First-principles data

| Formula | Space group | Functional | Result |
|---|---|---|---|
| Ru-Hf-Sn compound Ru2HfSn | P4/mmm, no. 123 | r2SCAN | N_4d(EF) of Ru in states/(eV·Ru atom) 0.093; N_5d(EF) of Hf in states/(eV·Hf atom) 0.006; N_5s(EF) of Sn in states/(eV·Sn atom) 0.002; N_5p(EF) of Sn in states/(eV·Sn atom) 0.008 |
| manganese indium oxide (Mn2InO5) | Cmcm, no. 63 | r2SCAN+U | closest Mn–O contact distance 1.86 Å; closest In–O contact distance 2.08 Å |
| Nb-Pt-Al compound NbPt8Al2 | C2/m, no. 12 | r2SCAN | N_4d(EF) of Nb in states/(eV·Nb atom) 0.67; N_5d(EF) of Pt in states/(eV·Pt atom) 0.58; N_3p(EF) of Al in states/(eV·Al atom) 0.22 |
| neptunium telluride (Np3Te4) | I-43d, no. 220 | r2SCAN+rVV10 | formation energy per atom -1.35 eV per atom |
| titanium aluminum antimonide (Ti6AlSb2) | P-62m, no. 189 | r2SCAN | R(450 nm) 50 %; R(550 nm) 45 %; R(633 nm) 49 %; R(650 nm) 50 % |
| lead titanium tantalum oxide (Pb4Ti2Ta2O13) | Imm2, no. 44 | r2SCAN | volume 13.6 Å^3/atom |
| titanium iron arsenide (TiFeAs) | Pnma, no. 62 | r2SCAN | intraband plasma frequency 2.01 eV; r.m.s. Fermi speed 2.11 ×10⁵ m/s; product of resistivity and mean free path 28.0 ×10⁻¹⁶ Ω m²; ωp,min 1.91 eV; largest principal plasma frequency 2.18 eV; electrical resistivity times electron mean free path (ρ·λ) for transport along the best axis 23.8 ×10⁻¹⁶ Ω m² |
| Fr2Ga2SeS3 | P1, no. 1 | r2SCAN+rVV10 | ΔE(VB1–VB2) 0.06 eV |